diffusion of the pair of substitutional Fe and a vacancy on Ti sites along the Σ5 (310)[001] symmetric tilt grain boundary in rock-salt TiN | r2SCAN meta-GGA (remark: not checked against measurements) | point-defect segregation energy from bulk TiN (negative if exothermic): -1.05 eV